DFT results

Hf2CoNi2PtSi4 (space group Cm) was studied in r2SCAN (remark: doubtful: it includes the strain energy of another functional's geometry), where its energy of mixing from Hf2CoNi3Si4 and Hf2CoPt3Si4 in the Cm structure equals -16.11 meV/atom.